Simulation summary

## ordered Ga0.5Al0.5Sb (P-4m2), Pt at an interstitial site (Pt_{i}), atomically ordered alloy
r2SCAN+rVV10 results
net atomic charge of Pt from Bader analysis, defect charge state 0: -1.27 e